Computed values

formula & case & theory & remark & infrared intensity per cell for polarization perpendicular to the surface [km/mol] \\
\hline
α-cristobalite SiO2(101) with 4.9 single silanols per nm² & band of the Hf-O stretch of OH bonded to Hf (mixed with the bend of OH bonded to Hf; one mode per cell) at the reacting site after the step Hf-O-H* + SiMe3(NMe2) → Hf-O-SiMe3* + HNMe2 (earlier: HfCl4 binds at O-H and loses Cl as HCl, then H2O replaces the grafted group's Cl with OH, releasing HCl (three times)), 1.6 nm² cell & rev-vdW-DF2 & not checked against measurements; another conformer than in r2SCAN+rVV10; the product may have lower forms & 1.3 \\